DFT results

TiP$_{2}$O$_{6}$F$_{2}$ (P$\bar{3}$m1), two-dimensional (2D) nanosheet, 2 monolayers
functional: DFT-LDA
electron affinity: 5.6 eV

zinc blende Si$_{0.5}$Ge$_{0.5}$, Li$_{Si}$, 1-in-27 replacement
functional: r2SCAN+rVV10
remark: doubtful: the moment doesn't fit the electron count, so bands are partly filled on this k-mesh
net spin moment of the cell: 1.25 μB
largest spin moment on one atom: 0.100 μB

NiAl$_{2}$O$_{4}$ (I4$_{1}$/amd), In$_{Al}$, 1-in-8 replacement
functional: PBEsol+DMFT
largest lasting moment of a d shell in the paramagnet: 1.922 μB
largest instantaneous moment of a d shell: 1.944 μB

Sr$_{5}$InGa$_{5}$ (P$\bar{6}$m2), neutral Sr$_{i}$, simulation box of 33 atoms
functional: HISS
density of states within about 0.4 eV of the Fermi level: 0.383 states/eV per atom